Calculated properties

unsupported 6-cation-layer (001) slab cleaved from ferroelectric o-HfO2 (Pca21), c-axis polarization, per 26 Å² cell: 1 extra Cl⁻ on the positive side, 1 extra H⁺ on the negative side / r2SCAN+rVV10 (remark: not checked against measurements; sensitive to the arrangement of H) / E_vac(P+ face) − E_vac(P− face): 0.38 eV